Computed values

crystal & space group & case & method & exothermicity of the O2 uptake reaction [eV per molecule] & gravimetric O2 uptake in the first step [%] \\
\hline
CaTm2S4 & Imma & species: O2 & r2SCAN & 5.91 & 6.3 \\
PtPd2Sc3Sm3 & #189 & species: O2 & r2SCAN & 12.92 & 1.6 \\
Sr3Y2Pd5 & P4/mmm & species: O2 & r2SCAN & 11.68 & 1.2 \\